First-principles data

* monoclinic SnTiY2O6 (space group P21/m): r²SCAN+rVV10 D_calc 4.95 g cm⁻³, decomposition energy (negative if stable) 100 meV per atom, cohesive energy of the solid 6.66 eV per atom
* orthorhombic MnSrO2 (space group Pna21): r2SCAN atomic volume 16.4 Å³/atom